DFT results

LAK predicts that hexagonal LaH3O3 has a calculated width of the largest electronic gap close to E_F of 4.172 eV and a calculated occupied-unoccupied gap of 4.172 eV.
M08-SO predicts that trigonal Ba2AlGa3O8 (P3) has a calculated band gap of 7.13 eV.
SCAN+rVV10 predicts that tetragonal Ag12In2Sn (I4/m) has a near-Fermi-level density of states (DOS, window half-width ≈ 0.4 eV) of 0.258 states/eV per atom.
HSE06 predicts that a neutral Sn-on-Mg antisite (site 1 of 2) in Mg2SnZnO4 (Pm) (32-atom cell) has a calculated width of the largest electronic gap close to E_F of 1.645 eV and a calculated occupied-unoccupied gap of 1.645 eV.
PBEsol gives the (110) face of tetragonal ScZrRuCo (P4mm) (9.0 Å slab) an average nearest-neighbor distance of 2.607 Å, a slab thickness between the outermost nuclei of 6.777 Å and a minimum distance between any two atoms of 2.483 Å.
r2SCAN+D3(BJ) gives Mg2SeI2 (P-3m1) an elastic constant C44 of 7.34 GPa and a ν_H of 0.251.
r2SCAN+rVV10 predicts that Mo substituting for Nb in NbNi5 (F-43m) (1 in 4) has a near-Fermi-level density of states (DOS, window half-width ≈ 0.4 eV) of 0.834 states/eV per atom.
HSE06 predicts that Cl substituting for Te in BeTe (F-43m) (1 in 27) (remark: doubtful: it includes the strain energy of another functional's geometry) has a substitutional energy of 1.72 eV.
MS-PBEl predicts that MgAu5Cu4 (P4/mmm) (remark: doubtful: it includes the strain energy of another functional's geometry) has an E_f of -0.20 eV per atom.
r2SCAN gives bismuth on the selenium site (next to 3 Ga) in a sheet of GaAlSe2 (with 12.5% bismuth) (remark: doubtful) a WF of 5.05 eV.
PBEsol predicts that the (100) face of monoclinic YHOSe (P2_1/m) (10.3 Å slab) has an E_surf of 0.51 J/m^2.
r2SCAN gives a neutral Cr-on-As antisite (next to 3 Cr and 6 Ti) in TiCrAs (P-62m) (27-atom cell) a mean radial shift ⟨Δr⟩ of the defect's first neighbours (negative if inward) of -0.027 Å and a largest displacement of a host atom of 0.215 Å.
HSE12s predicts that the (10-10) face of hexagonal Zr2V3Ir (P6_3/mmc) (8.9 Å slab) (remark: doubtful: it includes the strain energy of another functional's geometry) has an E_surf of 2.44 J/m^2.
HSE06 gives P substituting for Zn in ZnWO4 (P2/c) (1 in 8) a calculated width of the largest electronic gap close to E_F of 2.023 eV, a calculated occupied-unoccupied gap of 1.617 eV and a total spin magnetic moment of the cell of 1 μ_B.
r2SCAN predicts that the (110) face of orthorhombic Zr2Zn3 (Fdd2) (7.7 Å slab) has a WF of 3.30 eV.
PET-OMat-S (machine-learned potential) predicts that cubic Cu4Sn3Pb5 (P-43m) has a G_VRH of 16.60 GPa, a VRH Young's modulus of 44.98 GPa, a highest zone-center phonon frequency of the computed cell of 127.2 cm⁻¹, a ΔH_mix relative to CuSn2 (Fm-3m) and CuPb2 (Fm-3m) of 9.238 meV per atom, a ν_H of 0.355 and an aggregate compressional wave velocity V_P of 2.822 km/s.
r2SCAN gives orthorhombic Y2Ni2Sn (Immm) a lattice parameter along the a axis of 4.260 Å, a b lattice parameter of 5.599 Å, a unit-cell parameter c of 8.317 Å, a density of 6.928 g/cm³, an average nearest-neighbor distance of 2.664 Å and a minimum distance between any two atoms of 2.372 Å.
r2SCAN predicts that Ni substituting for Ga (3-fold site) in FeGa3 (P42/mnm) (1 in 24) (remark: doubtful) has a lattice parameter along the a axis of 6.136 Å, a unit-cell parameter c of 6.617 Å, an avg. dopant–NN distance (3 neighbors) of 2.539 Å and a relative change in volume per atom of 0.268 %.
PBEsol gives orthorhombic Mg2YAu (Cmcm) an E_f of -0.52 eV per atom.
PBEsol gives the (100) face of tetragonal Ti4Nb4Zn (I4/mmm) (9.4 Å slab) a near-Fermi-level density of states (DOS, window half-width ≈ 0.2 eV) of 1.327 states/eV per atom.
PBEsol predicts that monoclinic Nb5Fe (C2/m) has a total magnetic moment per atom of 0.02 μB per atom.
HSE06 gives the (10-10) face of trigonal Zr4CN3 (P-3m1) (13.8 Å slab) a WF of 3.13 eV.
HISS predicts that a neutral vacancy on the scandium sublattice (site 2 of 2) in monoclinic YSc4In3N8 (P2/m) (simulation box of 32 atoms) (remark: doubtful) has a total spin magnetic moment of the cell of 3 μ_B.
r2SCAN gives CoCuAl2 (Fm-3m) a near-Fermi-level density of states (DOS, window half-width ≈ 0.2 eV) of 0.517 states/eV per atom and an average band velocity magnitude at E_F of 5.471 10⁵ m/s.
PET-OMAD-S (machine-learned potential) gives the (101) face of α-copper(I) tetrabromoaluminate (15.0 Å slab) an E_surf of 0.07 J/m^2.
BEEF-vdW predicts that a neutral vacancy on the carbon sublattice in hexagonal Zr4GaGeC2 (P-6m2) (32-atom supercell, referenced to the pure elements) (remark: doubtful: it includes the strain energy of another functional's geometry) has a defect formation energy of 3.10 eV.
PBEsol predicts that neutral interstitial hydrogen in monoclinic InGaBP3 (Cm) (36-atom supercell, referenced to the pure elements) has a defect formation energy of 0.60 eV.
LDA predicts that the (100) face of orthorhombic LiFeN (Pmn2_1) (4.3 Å slab) (remark: doubtful) has an electron affinity χ of 3.45 eV.
HSE06 predicts that the (001) face of LiVSi2O6 clinopyroxene (C2/c) (4.9 Å slab) has an ionization energy of 6.98 eV.
PBEsol predicts that the (100) face of orthorhombic Pt2GeSi (Pmc2_1) (9.1 Å slab) has a near-Fermi-level density of states (DOS, window half-width ≈ 0.2 eV) of 0.377 states/eV per atom.
MVS gives W substituting for Ti in ScTi2Fe3 (P4/mmm) (1 in 8) a near-Fermi-level density of states (DOS, window half-width ≈ 0.4 eV) of 0.610 states/eV per atom.
r2SCAN predicts that the (110) face of tetragonal Pd5CuIn4 (P4/mmm) (6.8 Å slab) has an E_surf of 0.95 J/m^2.